{"formula": "GdAg3Br6", "sg": "No. 5", "xc": "r2SCAN+rVV10", "magnetization [T]": 0.29}
{"formula": "Ca6Rh2Au", "sg": "No. 71", "xc": "r²SCAN", "magnetization [T]": 0.020, "spin polarization at the Fermi level [%]": 14}
{"formula": "SbP4O12", "sg": "No. 4", "xc": "r²SCAN", "magnetization [T]": 0.046}
{"formula": "SrRhF6", "sg": "R-3", "xc": "r²SCAN", "magnetization [T]": 0.094}